compound & case & theory & remark & areal density of contacts from the film's N to the electrode's Ru [per nm²] & shortest length of contacts from the film's N to the electrode's Ru [Å] & mean length of contacts from the film's N to the electrode's Ru [Å] & areal density of contacts from the film's Sc to the electrode's Ru [per nm²] & shortest length of contacts from the film's Sc to the electrode's Ru [Å] & mean length of contacts from the film's Sc to the electrode's Ru [Å] \\
\hline
shorted metal/Al$_{0.67}$Sc$_{0.33}$N/metal structure ((0001)-oriented wurtzite film, Ru(0001) electrodes) & 8 cation planes thick, ordered alloy with zigzag chains of the rarer cation, hcp Ru strained to fit the film, abrupt single-domain model, with 2/3 N added for each outermost cation at its top interface, polarized toward the top interface, at the interface that the polarization points toward & r²SCAN+rVV10 & not checked against measurements & 21.7 & 1.95 & 2.00 & 13.3 & 2.93 & 3.40 \\